Simulation summary

scheelite ZrGeO4, cadmium incorporated on the zirconium sublattice (Cd_Zr), 1 in every 4 substituted
functional: DD-PBE0
computed largest spacing between adjacent energy levels near the Fermi level: 4.393 eV
total magnetization of the cell: 2 μB
max. atomic spin moment ms: 0.377 μB

BaNbRhO6 (P312)
functional: PBEsol+DMFT
maximum dynamically screened moment of a d shell in the paramagnetic state: 1.349 μB
max. d-shell μ_inst: 1.857 μB

AgCuGa4 (P4/mmm), (101) surface, 6.8 Å film
functional: DFT-PBEsol
remark: doubtful: the cells may differ in a second way, such as a distortion that only some of them made, so their differences needn't come from the stated change
surface energy per unit area: 0.87 J/m^2

Ru3CuAg4Co4 (No. 8)
functional: DFT (r2SCAN)
DOS within ~0.4 eV of EF: 0.713 states/eV per atom
electron spin polarization in an energy window around EF: -34.82 %
max. atomic spin moment ms: 2.141 μB

W2MgO6 (No. 31), strontium incorporated on the magnesium sublattice (Sr_Mg), 1 in every 4 substituted
functional: DFT (r2SCAN)
substitution energy E_sub: -1.36 eV

TiMgF6 (No. 148), antimony incorporated on the titanium sublattice (Sb_Ti), 1 in every 4 substituted
functional: hybrid DFT (HSE06)
remark: doubtful: it includes the strain energy of another functional's geometry
substitution energy E_sub: 7.76 eV

(11-20)-oriented Cd5SSeTe3 surface (No. 160), film thickness 6.7 Å
functional: DFT (r2SCAN)
surface energy per unit area: 0.30 J/m^2

Fe2Sc3Mg (No. 123)
functional: SevenNet-0 (machine-learned potential)
C11: 112.0 GPa
C12: 69.93 GPa
C13: 65.17 GPa
C33: 88.58 GPa
C44: -25.53 GPa

Ta4NbC4 (I4/m), (001) surface, 4.4 Å film
functional: DFT (r2SCAN)
mean nearest-neighbor separation: 2.149 angstrom
slab thickness d between the centres of the outermost atoms: 2.501 angstrom
separation of the closest pair of atoms: 2.135 angstrom

Ba2F5 (No. 72), selenium incorporated on the fluorine sublattice (Se_F) (site 2 of 3), 1 in every 20 substituted
functional: SevenNet-l3i5 (machine-learned potential)
substitution energy E_sub: -3.18 eV

Zn4BeS3Te2 (No. 160)
functional: PET-OMat-S (machine-learned potential)
cell volume per atom: 22.6 Å^3/atom

Al3ZnAu4Sr2 (No. 115)
functional: DFT (LDA)
DOS within ~0.4 eV of EF: 0.502 states/eV per atom

Ni3Pt3TiHf (No. 69)
functional: BEEF-vdW
remark: doubtful: it includes the strain energy of another functional's geometry
energy relative to the composition-weighted average of Ti2Pt3Ni3 and Hf2Pt3Ni3 in their Pmmm forms: 9.318 meV/atom

BiSn2Ba3O9 (No. 164), neutral tin vacancy (V_Sn), 30-atom simulation cell, with respect to the elemental phases
functional: DFT (LDA)
remark: doubtful: it includes the strain energy of another functional's geometry
formation energy: 9.61 eV

PbSnNb (No. 9)
functional: DFT-PBEsol
ΔHf: -0.04 eV atom⁻¹

ZrTiMoPd (F-43m), (110) surface, 6.8 Å film
functional: r2SCAN+SOC
remark: doubtful: it includes the strain energy of another functional's geometry
surface energy per unit area: 2.17 J/m^2